{"compound": "Ba3SrF4Cl4", "space_group": "I4mm", "method": "SevenNet-l3i5 (machine-learned potential)", "incompressibility [GPa]": 39}
{"compound": "ordered AlSe0.5S0.5", "space_group": "P-6m2", "system": "neutral selenium monovacancy (V_{Se}), relative to the pure elements, supercell of 32 atoms", "method": "LDA", "remark": "doubtful: it includes the strain energy of another functional's geometry", "formation energy E_f [eV]": 3.07}
{"compound": "Cs2LiInCl6", "space_group": "Fm-3m", "system": "neutral Cs vacancy, 30-atom cell", "method": "r²SCAN", "remark": "doubtful: the moment doesn't fit the electron count, so bands are partly filled on this k-mesh", "net spin magnetic moment per cell [μB]": 0.629, "maximum spin magnetic moment on a single atom [μB]": 0.073}
{"compound": "LaIrSi3(100)", "space_group": "I4mm", "system": "6.4 Å thick", "method": "r2SCAN+rVV10", "work function Φ [eV]": 4.09}
{"compound": "ordered HgTe0.75S0.25", "space_group": "P-43m", "method": "PBE0", "calculated VBM–CBM gap [eV]": 0.00}
{"compound": "ordered Zr0.25Ti0.75", "space_group": "P63/mmc", "method": "PET-MAD-S 1.6 (machine-learned potential)", "formation enthalpy [eV atom⁻¹]": 0.03}
{"compound": "Ir2Co(100)", "space_group": "Immm", "system": "6.7 Å thick", "method": "GGA-PBEsol", "density of electronic states g(E) within roughly 0.2 eV on either side of the Fermi level [states/eV per atom]": 1.361, "spin polarisation near the Fermi level [%]": -19.31, "maximum spin magnetic moment on a single atom [μB]": 1.643}
{"compound": "ferroelectric LiNbO3", "space_group": "R3c", "system": "neutral lithium self-interstitial (Li_{i}), relative to the pure elements, supercell of 40 atoms", "method": "r²SCAN", "formation energy E_f [eV]": -0.57}